Simulation summary

Crystal  Space group  System  Method  Remark  Result
otherwise H-saturated Si(001)(2×1)  -  reaction CH3* + H* → CH4(g) (recombinative desorption) at facing atoms of two dimer rows (Ge-CH3 and Ge-H), surface supercell of 2.36 nm²  HSE06-D3(BJ)//r2SCAN+rVV10 with a ωB97M-V cluster correction  r2SCAN+rVV10 missed its lab check on barriers; a state with two lone dangling bonds may have a lower, spin-polarized form  E$_a$ (relative to the path's starting point) 2.97 eV
organosilicate glass (SiCOH) with one methyl group to each Si (modelled as Si22C22O33H66)  -  reaction Si-O + H2 → Si-H + H-O of one molecule with one Si-O bond, at one 1.63 Å bond picked as typical, with the attacked Si bonded to 3 O and 1 C, and the leaving O to 2 Si at an angle of 133° to the bond, in the product  r2SCAN+rVV10  the glass is a bond-switching model  partial charge of the attacked silicon from Bader analysis 3.01 e; net Bader charge on the departing O -1.46 e; q$_{Bader}$(attacking H of the molecule) -0.66 e; q$_{Bader}$(transferred H) 0.64 e
hexagonal Ti  P6$_3$/mmc  close-packed step edges (alternating A/B) on the (0001) face, average of the two alternating single-layer steps on the unreconstructed stepped (01-16) surface with 7.5 Å wide terraces  r2SCAN+rVV10 on rescaled PBEsol geometries  this method missed its lab check; run without spin, though a magnetic state lies lower  energy to form one repeat length of step edge 241 meV; E$_{step}$ per unit length 82.4 meV/Å
Al-for-Ni substitution at the (101) twin interface in MnP-type NiSi  -  area per solute atom of 1.01 nm²  r2SCAN  not checked against measurements; the fracture surfaces are metastable  Δ(2γ_int) per solute atom in the Rice-Wang model, solute in the as-cleaved position (negative = embrittling) -0.38 eV; ΔW$_{sep}$ (solute at its as-cleaved surface site) -0.06 J/m²; as-cleaved fracture-surface segregation energy relative to substitutional solute in bulk NiSi (negative = attractive) -2.12 eV
monoclinic HfO$_2$  P2$_1$/c  Ti incorporated on the Hf sublattice (Ti$_{\mathrm{Hf}}$), most stable geometry for each charge state  HSE06  not checked against measurements  change in defect formation energy at -1.5% volumetric strain under hydrostatic deformation, charge state 0 -100 meV; change in defect formation energy at +1.5% volumetric strain under hydrostatic deformation, charge state 0 96 meV; formation enthalpy change of the defect in charge state 0 with -2% equibiaxial strain in the (001) plane -250 meV; formation enthalpy change of the defect in charge state 0 with +2% equibiaxial strain in the (001) plane 182 meV; ΔE$_f$ (q = 0) at -1% strain under uniaxial stress along [100] -32 meV; ΔE$_f$ (q = 0) at +1% strain under uniaxial stress along [100] 33 meV
the reaction Al(EtCp)Cl* → Al(EtCp)* + Cl* on Al/Ni-terminated NiAl(110)  -  -  harmonic transition-state theory on r2SCAN+rVV10//rev-vdW-DF2  the same calculation in rev-vdW-DF2 missed its lab check on barriers  log10 of the forward rate constant in s⁻¹ at 200 °C 11.4; log10 of the forward rate constant in s⁻¹ at 300 °C 11.5; log10 of the forward rate constant in s⁻¹ at 400 °C 11.7; log10 k$_b$ (s⁻¹ per site, unit coverages) at 300 °C 10.7
amorphous Al$_2$O$_3$ surface with an OH density of 7.2 nm⁻²  -  reaction O-[C4H12NSi]* + HfCl4 → O-HfCl3* + [C4H12NSi]Cl at a full inhibitor layer of bis(dimethylamino)dimethylsilane (bound by SiMe2(NMe2)2 + H* → SiC4H12N* + C2H7N; 1.8 per nm²), less one molecule per cell,, supercell area of 1.11 nm²  HSE06-D3(BJ)//r2SCAN+rVV10  not checked against measurements; one patch of a glass that a learned potential made; the slab has a lower form  reaction energy before product desorption, relative to the separated reactants -1.13 eV; reaction energy between isolated reactants and isolated products 0.08 eV
nitrogen vacancy near the interface of (0001)-oriented GaN with Al$_2$O$_3$  -  0.9 Å into the GaN from interface 2, the N face, (000-1), of GaN against Al2O3, total charge +2, reaction: H in the N vacancy → the vacancy + H on a nearby anion  HSE06  one path at one site in one model; not checked against measurements  forward activation energy 1.99 eV
decomposition of chemisorbed or physisorbed Hf(NH)Cl$_4$ to surface-bound Hf(NH)Cl$_3$ and Cl on Hf/N-terminated HfN(100)  -  -  harmonic transition-state theory on r2SCAN+rVV10//rev-vdW-DF2  the same calculation in rev-vdW-DF2 missed its lab check on barriers; the program warned about an electronic state; the barrier may be too low, as DFT didn't follow the whole path  log10 of the forward rate constant in s⁻¹ at 200 °C 6.4; log10 of the forward rate constant in s⁻¹ at 300 °C 7.5; log10 of the forward rate constant in s⁻¹ at 400 °C 8.3; log10 k$_b$ (s⁻¹ per site, unit coverages) at 300 °C 2.8
(001)-oriented SnF$_4$ surface  -  ligand transfer F* + SiHCl(CH3)2 → Cl* + SiHF(CH3)2, which hands Cl to a top Sn atom (originally bonded to 6 F), cell area 1.65 nm²  r2SCAN+rVV10  -  length of the newly formed Cl-Sn bond in the product 2.27 Å
wurtzite AlN alloyed with Mg and V at 16.7% and 8.33% of the cation sites, respectively  -  zero pressure, single Al$_{36}$Mg$_8$V$_4$N$_{48}$ SQS realization, lowest switching path found with all atoms free to move independently, 48 f.u.  PBEsol  not checked against measurements  transition-state energy for polarization switching, relative to the initial polar state 79.1 meV per formula unit
o-ScRuSi  -  -  RPBE  not checked against measurements  ballistic-limit conductance per cross-sectional area, current crossing the (001) plane 0.525 ×10¹⁵ S/m²; ballistic-limit conductance per cross-sectional area, current crossing the (100) plane 0.384 ×10¹⁵ S/m²; ballistic-limit conductance per cross-sectional area, current crossing the (010) plane 0.671 ×10¹⁵ S/m²; ballistic-limit conductance per cross-sectional area, current crossing the (110) plane 0.604 ×10¹⁵ S/m²; ballistic-limit conductance per cross-sectional area, current crossing the (101) plane 0.472 ×10¹⁵ S/m²; ballistic-limit conductance per cross-sectional area, current crossing the (011) plane 0.650 ×10¹⁵ S/m²